Crystal	Symmetry	Method	Anisotropic Migdal–Eliashberg critical temperature T<sub>c</sub> calculated with r²SCAN [K]
Sm<sub>4</sub>IrTl	F-43m	anisotropic Eliashberg theory in r2SCAN	0.9
Ti4CN	P21/c	anisotropic Eliashberg theory in r2SCAN	0.2
Heusler ScCu2In	Fm-3m	anisotropic Eliashberg theory in r2SCAN	0.0
hafnium tin carbide MAX phase	P6<sub>3</sub>/mmc	anisotropic Eliashberg theory in r2SCAN	0.7